First-principles data

At the r2SCAN+rVV10 level, the band of the Hf-O stretch of OH bonded to Hf (one mode per cell) at the reacting site before the step Hf-O-H* + Hf(NMe2)4 → Hf-O-Hf(NMe2)3* + HNMe2 (earlier: HfCl4 binds at O-H and loses Cl as HCl, then H2O replaces the grafted group's Cl with OH, releasing HCl (three times)) on OH-terminated α-cristobalite SiO2(101) with 4.9 single Si-OH groups per nm² (computational cell 1.6 nm² in area) (remark: such values missed their lab check in r2SCAN+rVV10; less sure, as it couples to atoms that were held) shows a harmonic wavenumber of 702 cm-1 and a harmonic wavenumber with D in place of H of 678 cm-1.